hydroxyl-terminated monoclinic HfO₂ (1̄11) (terminal OH: 2.3 nm⁻², bridging OH: 2.3 nm⁻², H₂O: 2.3 nm⁻²), C atom (in C5HF6O2; bonded to 3 F and C; one of 2 alike) of reacted hexafluoroacetylacetone (enol) (split into C5HF6O2 (on Hf) and H (on O)), surface concentration Γ = 0.76 nm⁻² | PBEsol ΔSCF on r2SCAN+rVV10 geometries (remark: not checked against measurements; other products may be lower) | C 1s core-level shift relative to C bonded to 3 F and C in gas-phase Hhfac, averaged over 2 such atoms: -1.58 eV
amorphous SiO2 with 1.4 free OH per nm², etch step (*O)3SiF + HF(g) + NH3(g) → (*O)2SiF2 + *OH + NH3(g) (HF breaking the Si-O back bond, with NH3 as the proton's relay), at the Si that starts bonded to F at 1.58, O at 1.63, O at 1.63 and O at 1.65 Å, whose 1.65 Å bond breaks, 1.45 nm² cell | HSE06-D3(BJ)//r2SCAN+rVV10 (remark: not checked against measurements; one patch of a glass that a learned potential made; one site of one small amorphous model; the surface is metastable, as it has a lower form) | co-adsorption energy of the two reactant molecules (negative if bound): -1.21 eV | relative energy of the separated products (separated reactants = 0): -2.00 eV | E(separated products) − E(separated reactants) at the best site found: -2.04 eV | energy of the adsorbed products relative to the separated reactants: -2.57 eV | desorption energy of the gas-phase product: 0.58 eV